First-principles data

formula  space group  case  functional  result
HfNbCSe  P-6m2  -  PET-OMAD-S (machine-learned potential)  C44 127.3 GPa; maximum zone-centre phonon frequency ω_max of the modelled cell 599.3 cm⁻¹; ν (Hill average) 0.252; longitudinal sound velocity vl (polycrystalline) 5.514 km/s; S-wave velocity of the polycrystalline material 3.176 km/s; Debye temperature derived from elastic moduli 427.2 K
Ba2Sr2Pt2AuZn  P-6m2  2 + 2 superlattice  PET-OMat-S (machine-learned potential)  C44 5.19 GPa; maximum zone-centre phonon frequency ω_max of the modelled cell 147.9 cm⁻¹; ν (Hill average) 0.354; longitudinal sound velocity vl (polycrystalline) 2.662 km/s; S-wave velocity of the polycrystalline material 1.264 km/s; Debye temperature derived from elastic moduli 126.9 K
Y3Ru2Cd  P4/mmm  -  PET-OMAD-S (machine-learned potential)  C44 35.60 GPa; maximum zone-centre phonon frequency ω_max of the modelled cell 212.5 cm⁻¹; ν (Hill average) 0.313; longitudinal sound velocity vl (polycrystalline) 4.192 km/s; S-wave velocity of the polycrystalline material 2.187 km/s; Debye temperature derived from elastic moduli 264.3 K
VGeO2  R-3m  -  PET-OMat-S (machine-learned potential)  C44 31.83 GPa; ν (Hill average) 0.355; longitudinal sound velocity vl (polycrystalline) 5.936 km/s; S-wave velocity of the polycrystalline material 2.817 km/s; Debye temperature derived from elastic moduli 403.3 K
NaPoS2  I41/amd  -  PET-MAD-S 1.6 (machine-learned potential)  C44 14.54 GPa; maximum zone-centre phonon frequency ω_max of the modelled cell 266.4 cm⁻¹; ν (Hill average) 0.295; longitudinal sound velocity vl (polycrystalline) 3.946 km/s; S-wave velocity of the polycrystalline material 2.128 km/s; Debye temperature derived from elastic moduli 245.3 K
Sc4AuCu2Cd  R-3m  -  SevenNet-0 (machine-learned potential)  C44 10.67 GPa; maximum zone-centre phonon frequency ω_max of the modelled cell 183.1 cm⁻¹; ν (Hill average) 0.433; longitudinal sound velocity vl (polycrystalline) 3.900 km/s; S-wave velocity of the polycrystalline material 1.339 km/s; Debye temperature derived from elastic moduli 169.2 K
CsK2Au3As2  R-3m  -  PET-OMAD-S+D3(BJ) (machine-learned potential)  C44 14.41 GPa; maximum zone-centre phonon frequency ω_max of the modelled cell 238.1 cm⁻¹; ν (Hill average) 0.314; longitudinal sound velocity vl (polycrystalline) 2.643 km/s; S-wave velocity of the polycrystalline material 1.376 km/s; Debye temperature derived from elastic moduli 155.3 K
WRh2Cu  I4/mmm  -  PET-OMat-S (machine-learned potential)  C44 136.3 GPa; ν (Hill average) 0.312; longitudinal sound velocity vl (polycrystalline) 5.390 km/s; S-wave velocity of the polycrystalline material 2.819 km/s; Debye temperature derived from elastic moduli 390.2 K
Ta4VWMn2  P4/mmm  1 + 1 superlattice  SevenNet-0 (machine-learned potential)  C44 28.98 GPa; ν (Hill average) 0.417; longitudinal sound velocity vl (polycrystalline) 4.385 km/s; S-wave velocity of the polycrystalline material 1.653 km/s; Debye temperature derived from elastic moduli 225.0 K
Ir2SnPb  P-6m2  -  PET-OMat-S (machine-learned potential)  C44 79.39 GPa; ν (Hill average) 0.347; longitudinal sound velocity vl (polycrystalline) 3.685 km/s; S-wave velocity of the polycrystalline material 1.784 km/s; Debye temperature derived from elastic moduli 217.0 K
Ir3Ge2  P-3m1  -  PET-OMat-S (machine-learned potential)  C44 89.12 GPa; maximum zone-centre phonon frequency ω_max of the modelled cell 249.7 cm⁻¹; ν (Hill average) 0.352; longitudinal sound velocity vl (polycrystalline) 4.393 km/s; S-wave velocity of the polycrystalline material 2.099 km/s; Debye temperature derived from elastic moduli 280.6 K
WPtAl  P4/nmm  -  EAM (force field)  C44 56.13 GPa; maximum zone-centre phonon frequency ω_max of the modelled cell 279.4 cm⁻¹; ν (Hill average) 0.373; longitudinal sound velocity vl (polycrystalline) 3.625 km/s; S-wave velocity of the polycrystalline material 1.633 km/s; Debye temperature derived from elastic moduli 217.6 K
MgAgHf2Zr2Pd2  P4mm  1 + 1 superlattice  PET-MAD-S 1.6 (machine-learned potential)  C44 64.48 GPa; ν (Hill average) 0.290; longitudinal sound velocity vl (polycrystalline) 3.906 km/s; S-wave velocity of the polycrystalline material 2.122 km/s; Debye temperature derived from elastic moduli 261.6 K
Au2NiRhO4  R-3m  1 + 1 superlattice  PET-OMat-S (machine-learned potential)  C44 26.30 GPa; ν (Hill average) 0.372; longitudinal sound velocity vl (polycrystalline) 4.461 km/s; S-wave velocity of the polycrystalline material 2.012 km/s; Debye temperature derived from elastic moduli 290.9 K
Ti4GeBCP  P-6m2  2 + 2 superlattice  PET-OMat-S (machine-learned potential)  C44 126.1 GPa; ν (Hill average) 0.234; longitudinal sound velocity vl (polycrystalline) 7.549 km/s; S-wave velocity of the polycrystalline material 4.448 km/s; Debye temperature derived from elastic moduli 616.5 K
MgYAu2Zn2  P-3m1  -  SevenNet-l3i5 (machine-learned potential)  C44 12.13 GPa; ν (Hill average) 0.401; longitudinal sound velocity vl (polycrystalline) 3.424 km/s; S-wave velocity of the polycrystalline material 1.394 km/s; Debye temperature derived from elastic moduli 173.9 K